Computed values

At the r²SCAN level, F6 Sn1 Th1 [P3] shows an E_form of -3.63 eV/atom. At the r2SCAN+U level, KNiPO4 [Pna21] shows an E_form of -2.20 eV/atom. At the r²SCAN level, PbF4 [P6222] shows an E_form of -1.98 eV/atom. Experiment gives PbF4 (I4/mmm) a formation enthalpy of -930 kJ/mol, or -1.93 eV/atom (298 K). According to r²SCAN, Cd1 O6 Ta2 [Cc] has an E_form of -2.72 eV/atom. At the r2SCAN+D4 level, (PCl4)(Cl2)(BrCl2) [P1] shows an E_form of -0.56 eV/atom. At the r²SCAN level, Co1 Cu1 Lu1 O5 Sr1 [P4mm] shows an E_form of -2.27 eV/atom. According to r²SCAN, B2 CaHg has an E_form of -0.60 eV/atom. In the lab, it shows a formation enthalpy of -114 kJ/mol (298 K, Knudsen effusion mass spectrometry). At the r2SCAN+D4 level, Hf1 N2 [P6_3/mmc] shows an E_form of -0.77 eV/atom. According to r²SCAN, Co4S5 [I-4] has an E_form of -0.35 eV/atom. According to r²SCAN, In1 Nb1 O6 Pb2 [R3] has an E_form of -2.00 eV/atom. At the r²SCAN level, F4 K1 La1 [R-3m] shows an E_form of -3.98 eV/atom. According to r²SCAN, Ba2 Cd15 Zn2 [R-3m] has an E_form of -0.17 eV/atom.